Computed values

| Formula | Symmetry | Functional | Result |
|---|---|---|---|
| Pr2Ni5B4 | C2/m | r2SCAN | dNN(B–B) 1.68 Å; shortest Ni–B bond length 2.02 Å; shortest Pr–B bond length 2.88 Å |
| KNi2S2 | I4/mmm | r2SCAN | shortest Ni–S bond length 2.28 Å; shortest K–S bond length 3.27 Å |